First-principles data

At the LAK level, Lu2Ni3Si5 (Ibam) (r2SCAN structure, axes c < a < b) shows a ρ₀λ product along a (constant mean free path approximation) of 32.4 ×10⁻¹⁶ Ω m², a product of bulk resistivity and electron mean free path for current along b, with constant mean free path of 21.5 ×10⁻¹⁶ Ω m², a c-axis ρ₀λ figure of merit in the constant-mean-free-path approximation of 19.0 ×10⁻¹⁶ Ω m² and a resistivity-mean free path product ρλ in the constant-λ approximation (from the orientationally averaged conductivity) of 23.1 ×10⁻¹⁶ Ω m².
According to r2SCAN-D4//PBE0-D3(BJ), the gas-phase reaction SbH2Et → SbH3 + C2H4 (remark: not checked against measurements) has a reaction enthalpy change, ΔH_rxn (298 K) of 106.3 kJ/mol.
At the HSE06-D3(BJ)//r2SCAN+rVV10 level, the reaction Cr* + Hacac(g) → Cr(acac)* + H* (on O) at a top Cr atom (originally bonded to 5 O) on adsorbate-free Cr2O3(01-12) (1.32 nm^2 surface supercell) (remark: not checked against measurements) shows a reaction energy for uptake of the ligand of -2.58 eV.
At the HISS level, O_i in low-density a-InGaZnO4 (ρ = 4.75 g/cm³) (at a site where it rests at charge 0 as a peroxide ion, with O bonded to Ga at 1.84 Å, and O bonded to Zn at 1.90 Å, In at 2.18 Å) (remark: a learned potential made the glass; not checked against measurements, and a related check on crystals missed; a single hole may be bound too weakly; one site in one model) shows a (0/-) defect level below the bottom of the conduction band of 0.76 eV, a (-/2-) defect level below the bottom of the conduction band of 1.61 eV, an acceptor ionization energy (0/-) of 2.69 eV and a (-/2-) defect level above the top of the valence band of 1.84 eV.
At the transition-state theory on PBEsol with r2SCAN+rVV10's prefactor level, an isolated Cu adatom on Cu(100) with 0.25 ML of Au substituted into the surface layer (remark: not checked against measurements; the added element's arrangement is assumed) shows a hopping rate per path in the easiest direction at 25 °C of 50 s⁻¹, a hopping rate per path in the easiest direction at 100 °C of 7600 s⁻¹, a hopping rate per path in the easiest direction at 250 °C of 2.3e+06 s⁻¹ and a hopping rate per path in the easiest direction at 400 °C of 5.6e+07 s⁻¹.
According to RPBE//r2SCAN+rVV10, the reaction NH2(surface) + 1/2 F2(g) → F(surface) + 1/2 N2(g) + H2(g) on AlN(0001), with NH2 on three in four of the top Al atoms and NH3 on the rest, after replacing 3.0 NH2 per nm² by F (1.00 nm² cell) (remark: not checked against measurements; the polar slab has an unscreened field) has a mean reaction energy between zero coverage and this coverage of -3.74 eV.
At the DFT (LDA) level, polar orthorhombic (Pca21) ZrO2 with Al on 6.25% of the cation sites and compensating vacancies on 1.56% of the O sites ((001) film at -2% biaxial strain, one quasi-random Zr30Al2O63 cell, single domain, axis 1 the long one and 3 along the polarization as counted from fluorite) (remark: not checked against measurements) shows an e31 of 0.03 C m⁻², an e32 of -1.58 C m⁻², an e15 of 0.09 C m⁻² and an e24 of 1.14 C m⁻².
According to DFT (r2SCAN), the coincidence interface of Mo(110) with TiN(001) (periodic interface cell with 12:10 surface cells, 26.2° between the lattices, TiN strain -1.9% × -4.1%) (remark: an idealized interface; the partner is strained, as a thick film wouldn't be) has a lowest formation energy of an interfacial Mo vacancy (against bulk Mo) of 1.67 eV and a lowest formation energy of an interfacial Mo interstitial (against bulk Mo) of 1.37 eV.
At the RPBE//r2SCAN+rVV10 level, the reaction Ru(dmbd)(CO)3 → Ru(dmbd)(CO)2* + CO* (dissociative adsorption; dmbd = 2,3-dimethylbutadiene) on clean tungsten (110) surface (periodic surface cell, 1.13 nm²) (remark: not checked against measurements) shows a ΔE_ads before reaction (negative if bound) of -2.23 eV and a product energy referenced to the separated reactants of -2.01 eV.
According to transition-state theory on r2SCAN+rVV10, the reaction Hf(OtBu)4 → Hf(OtBu)3* + OtBu* (Hf(OtBu)4 = tetrakis(tert-butoxo)hafnium) at a full inhibitor layer of ethanol (bound by EtOH → C2H5O* + ½ H2; 5.7 per nm²), less one molecule per cell, on clean (0001) surface of ruthenium (10 Pa gas pressure, 1.57 nm² cell) (remark: not checked against measurements; from a constrained structure, not a true saddle; the inhibitors move aside, over an unknown barrier; with estimated vibrations) has a lg(A/s⁻¹) for the forward reaction of the adsorbed reactant, T = 250 °C of 11.8 and a log10 of the surface reaction rate constant relative to the adsorbed state, k in s⁻¹, T = 250 °C of -18.2.
According to RPBE on rescaled rev-vdW-DF2 geometries, H substituting for one Si atom at a depth of 4.9 Å in Ni/Si-terminated NiSi(111) (axes b < a < c, H sits at the side of the vacancy, whose formation is included) (remark: the same calculation in rev-vdW-DF2 missed its lab check on pure metals) has a substitution energy (H taken from gaseous ½ H2, Si returned to solid Si) of 1.62 eV.
According to HSE06 on r2SCAN geometries, an In atom (bonded to 6 O; 3.55 Å from the defect) at an O vacancy (charge +2; the missing O was bonded to 1 In and 2 Ga; nearest metals Ga at 2.2 Å, In at 2.6 Å, Ga at 3.0 Å, Zn at 3.4 Å and In at 3.5 Å) in amorphous In-Ga-Zn oxide (In:Ga:Zn = 1:3:2) (remark: such values missed their lab check, which had only other elements; a learned potential made the glass; includes a lasting rearrangement of the glass) has a QCC C_Q for In-115 of 132 MHz.
According to HSE06 (relaxed in HSE06), one N atom replacing one O atom in amorphous In-Zn oxide (In:Zn atomic ratio 1:2) (in place of an O atom that was bonded to Zn at 2.02 and 2.04 Å and In at 2.09 and 2.16 Å, Fermi level at the bottom of the conduction band, with 1/2 N2 and 1/2 O2 as references) (remark: a learned potential made the glass; not checked against measurements, and a related check on crystals missed; one site in one model) has a formation energy in charge state +1 of 5.22 eV, a formation energy in charge state 0 of 4.86 eV and a formation energy in charge state -1 of 4.32 eV.
At the harmonic transition-state theory on optB88-vdW//rev-vdW-DF2 level, transfer of the cyclo-CCHCHCHCH ligand from the Mo adatom of Mo(cyclo-CCHCHCHCH)* to the Mo(321) surface (remark: the same calculation in rev-vdW-DF2 missed its lab check on barriers) shows a base-10 logarithm of the forward reaction rate constant in s⁻¹ at 200 °C of 8.2, a base-10 logarithm of the forward reaction rate constant in s⁻¹ at 300 °C of 9.0, a base-10 logarithm of the forward reaction rate constant in s⁻¹ at 400 °C of 9.6 and a 300 °C reverse rate constant per site at unit coverages, log10(k/s⁻¹) of 8.9.
According to r2SCAN-D4//ωB97X-D3(BJ), the gas-phase dissociative ionization e⁻ + Ru(allyl)I(CO)2 → Ru(allyl)I(CO) + CO⁺ + 2 e⁻ (remark: not checked against measurements) has a thermochemical onset at 0 K of 15.34 eV.
At the ωB97M-V//ωB97X-D3(BJ) level, the gas-phase dissociation Hf(CH2Ph)Cl3 → HfCl3 + CH2Ph (remark: not checked against measurements) shows a bond dissociation energy at 0 K of 3.05 eV.
According to r2SCAN with HSE06 band edges, B_{i} in c-elemental silicon (optimal growth conditions for doping, B at -0.06 eV on a chemical-potential scale where the pure element is 0) (remark: a lower state may be missing; the defect may not keep this charge in a larger cell; not checked against measurements) has a formation energy (charge -2, Fermi level at VBM) of 6.48 eV.
According to DFT (PBEsol), wurtzite Al0.75Sc0.25N doped with Si (6.25% of cation sites), charge-compensated by cation vacancies (2.08% of cation sites) (fully relaxed, single Al32Sc12Si3N48 SQS) has a clamped static relative permittivity perpendicular to the c axis of 9.82 and an ε∥(0) for E ∥ c at fixed strain of 13.14.
According to transition-state theory on ωB97M-V//r2SCAN+rVV10, HCOOH adsorbed on a-SiO2 (4.1 OH/nm²) (simulation cell cross-section 1.45 nm²) (remark: not checked against measurements; one patch of a glass that a learned potential made; the slab has a lower form) has an Arrhenius activation energy of molecular desorption at 250 °C of 0.75 eV, a log10[k_des,mol (s⁻¹)] at 150 °C of 8.3, a log10[k_des,mol (s⁻¹)] at 250 °C of 10.0, a log10[k_des,mol (s⁻¹)] at 350 °C of 11.2 and a log10[k_des,mol (s⁻¹)] at 450 °C of 12.0.
At the RPBE//r2SCAN+rVV10 level, the reaction aniline → NHPh* + H* (by N-H scission) on clean (111) surface of platinum (simulation cell cross-section 1.07 nm²) (remark: not checked against measurements; its electronic state is in doubt) shows a ΔE_rxn (separated reactants → adsorbed products) of 0.66 eV.
According to ωB97M-V//ωB97X-D3(BJ), the gas-phase dissociation SiHMe(OEt) → SiHMe + OEt (remark: not checked against measurements; a structure keeps a stray imaginary mode) has a bond dissociation energy at 0 K of 3.58 eV.
At the RPBE on rescaled r2SCAN geometries (VASP) level, Zn substituting for Al at an intrinsic stacking fault (ISF) on (111) in Al (aluminium) (Fm-3m, #225) (referenced to the corresponding site in the bulk crystal) (remark: not checked against measurements) shows an E_seg (hexagonal stacking, 1.2 Å from the fault midplane) of 0.005 eV, a segregation energy in a cubic-stacked layer 3.5 Å from the fault centre of 0.013 eV and a segregation energy in a cubic-stacked layer 5.8 Å from the fault centre of -0.009 eV.
According to r2SCAN+rVV10//rev-vdW-DF2, Al(N(CH3)2)3(ad) + RhCl(PF3)2(ad) → Al(N(CH3)2)3Cl(ad) + Rh(PF3)2(ad) on RhAl(110) (Al/Rh-terminated) (remark: the same calculation in rev-vdW-DF2 missed its lab check; the saddle is only one stage's, and another may be higher; a much lower path may exist; DFT didn't follow the whole path) has an Ea relative to separately adsorbed reactants of 2.22 eV.
At the HSE06 on r2SCAN geometries level, hexagonal SiC (4H, P6₃mc) with 1.0×10²¹ Ga atoms/cm³ occupying 2.08% of the C positions (uncharged dopants in a regular array, each on a hexagonal site next to 4 silicon atoms, r2SCAN lattice as before doping, 3m symmetry at the dopant, SOC ignored) (remark: not checked against measurements; another form is close in energy, and other methods may prefer it; one dopant per cell can't show mixed charge states) shows a host-band free-carrier density normalised to the dopant density of 0.00.